First-principles data

We ran Stillinger-Weber (force field) on Hg4S7SeZn4 (P3m1, No. 156) (-4.5% [0001] uniaxial strain, lateral dimensions fixed) (remark: without LO-TO splitting) and found that its maximum zone-center phonon frequency (no LO-TO splitting) is 511 1/cm.
When SeTeZn2 (P3m1, No. 156) ((0001) biaxial strain, ε = +2%) is calculated with PET-OMat-S+D3(BJ) (machine-learned potential) (remark: without LO-TO splitting), the maximum zone-center phonon frequency (no LO-TO splitting) is 208 1/cm.
When WC-type NbN (P-6m2) (-0.8% biaxial strain in the (0001) plane) is calculated with MACE-MPA-0 (machine-learned potential) (remark: without LO-TO splitting), the maximum zone-center phonon frequency (no LO-TO splitting) is 562 1/cm.
When Mg3O4Zn (P4/mmm, No. 123) (uniaxial strain ε = -2.4% along [001]) is calculated with GGA-PBE (remark: without LO-TO splitting), the maximum zone-center phonon frequency (no LO-TO splitting) is 622 1/cm.